DFT results

Q: What does DFT-LDA give for wurtzite AlN co-doped with Zn (12.5% of cation sites) and W (4.17% of cation sites) (cell and ions relaxed to zero stress, single Al40Zn6W2N48 SQS cell) (remark: the same calculation in r2SCAN+rVV10 missed its lab check)?
A: The in-plane optical dielectric constant (perpendicular to c) is 5.13 and the high-frequency dielectric constant parallel to the c axis is 5.62.

Task: estimate the HSE result for wurtzite AlN co-doped with Be (12.5% of cation sites) and Ti (12.5% of cation sites) (cell and ions relaxed to zero stress, single Al36Be6Ti6N48 SQS cell) (remark: the same calculation in r2SCAN+rVV10 missed its lab check).
Answer: in-plane optical dielectric constant (perpendicular to c) 4.67 and high-frequency dielectric constant parallel to the c axis 4.95

Task: estimate the r2SCAN+rVV10 result for wurtzite AlN containing 8.33 at.% boron relative to total cations ((0001) layer biaxially strained by -1%, one Al44B4N48 quasirandom cell, no configurational averaging) (remark: this method missed its lab check).
Answer: in-plane optical dielectric constant (perpendicular to c) 4.24 and high-frequency dielectric constant parallel to the c axis 4.46

Task: estimate the GGA-PBEsol result for wurtzite AlN containing 33.3 at.% lutetium relative to total cations ((0001) layer biaxially strained by +2%, one Al32Lu16N48 quasirandom cell, no configurational averaging) (remark: the same calculation in r2SCAN+rVV10 missed its lab check).
Answer: in-plane optical dielectric constant (perpendicular to c) 5.50 and high-frequency dielectric constant parallel to the c axis 5.78

Q: What does DFT-LDA give for wurtzite Al0.67Sc0.33N with La on 16.7% of the cation sites ((0001) film at -1% biaxial strain, one quasi-random Al24Sc16La8N48 cell) (remark: the same calculation in r2SCAN+rVV10 missed its lab check)?
A: The in-plane optical dielectric constant (perpendicular to c) is 6.42 and the high-frequency dielectric constant parallel to the c axis is 6.56.

Q: What does DFT-LDA give for wurtzite GaN alloyed with Mg at 2.08% of the metal sites and O at 2.08% of the non-metal sites (cell and ions relaxed to zero stress, single Ga47MgN47O SQS cell) (remark: the same calculation in r2SCAN+rVV10 missed its lab check)?
A: The in-plane optical dielectric constant (perpendicular to c) is 5.61 and the high-frequency dielectric constant parallel to the c axis is 5.77.

Q: What does r2SCAN+rVV10 give for wurtzite Al0.75Sc0.25N containing 4.17 at.% gadolinium relative to total cations (cell and ions relaxed to zero stress, single Al34Sc12Gd2N48 SQS cell) (remark: this method missed its lab check)?
A: The in-plane optical dielectric constant (perpendicular to c) is 4.96 and the high-frequency dielectric constant parallel to the c axis is 5.13.

Q: What does DFT-LDA give for wurtzite Zn0.67Mg0.33O in which Li replaces 8.33% of the cations and 4.17% of the O sites are left vacant for charge compensation (cell and ions relaxed to zero stress, single Zn28Mg16Li4O46 SQS cell) (remark: the same calculation in r2SCAN+rVV10 missed its lab check)?
A: The in-plane optical dielectric constant (perpendicular to c) is 3.83 and the high-frequency dielectric constant parallel to the c axis is 3.92.

Task: estimate the r²SCAN result for wurtzite ZnO with Li on 16.7% of the cation sites and In on 16.7% of the cation sites (stress-free, one quasi-random Zn32Li8In8O48 cell) (remark: the same calculation in r2SCAN+rVV10 missed its lab check).
Answer: in-plane optical dielectric constant (perpendicular to c) 4.41 and high-frequency dielectric constant parallel to the c axis 4.52

Task: estimate the r²SCAN result for wurtzite Al0.67Sc0.33N with Ga on 25% of the cation sites (stress-free, one quasi-random Al20Sc16Ga12N48 cell) (remark: the same calculation in r2SCAN+rVV10 missed its lab check).
Answer: in-plane optical dielectric constant (perpendicular to c) 5.23 and high-frequency dielectric constant parallel to the c axis 5.45

Q: What does HSE give for wurtzite Zn0.67Mg0.33O with Zr on 4.17% of the cation sites and compensating vacancies on 4.17% of the cation sites (stress-free, one quasi-random Zn28Mg16Zr2O48 cell) (remark: the same calculation in r2SCAN+rVV10 missed its lab check)?
A: The in-plane optical dielectric constant (perpendicular to c) is 3.30 and the high-frequency dielectric constant parallel to the c axis is 3.37.

Task: estimate the r²SCAN result for wurtzite AlN co-doped with Ca (8.33% of cation sites) and Zr (8.33% of cation sites) ((0001) layer biaxially strained by -1%, one Al40Ca4Zr4N48 quasirandom cell, no configurational averaging) (remark: the same calculation in r2SCAN+rVV10 missed its lab check).
Answer: in-plane optical dielectric constant (perpendicular to c) 4.65 and high-frequency dielectric constant parallel to the c axis 4.88

Q: What does r²SCAN give for wurtzite AlN co-doped with Mg (12.5% of cation sites) and Si (12.5% of cation sites) (cell and ions relaxed to zero stress, single Al36Mg6Si6N48 SQS cell) (remark: the same calculation in r2SCAN+rVV10 missed its lab check)?
A: The in-plane optical dielectric constant (perpendicular to c) is 4.22 and the high-frequency dielectric constant parallel to the c axis is 4.41.

Task: estimate the HSE result for wurtzite Al0.75Sc0.25N containing 8.33 at.% boron relative to total cations (cell and ions relaxed to zero stress, single Al32Sc12B4N48 SQS cell) (remark: the same calculation in r2SCAN+rVV10 missed its lab check).
Answer: in-plane optical dielectric constant (perpendicular to c) 4.66 and high-frequency dielectric constant parallel to the c axis 4.85

Task: estimate the r2SCAN+rVV10 result for wurtzite AlN co-doped with Be (8.33% of cation sites) and Si (8.33% of cation sites) (cell and ions relaxed to zero stress, single Al40Be4Si4N48 SQS cell) (remark: this method missed its lab check).
Answer: in-plane optical dielectric constant (perpendicular to c) 4.24 and high-frequency dielectric constant parallel to the c axis 4.45

Task: estimate the GGA-PBEsol result for wurtzite AlN:O with 6.25% anion-site substitution and 2.08% of cation sites vacant for charge compensation (film orientation: (0001), biaxial strain: -3%, cell: Al47N45O3) (remark: the same calculation in r2SCAN+rVV10 missed its lab check).
Answer: in-plane optical dielectric constant (perpendicular to c) 4.37 and high-frequency dielectric constant parallel to the c axis 4.65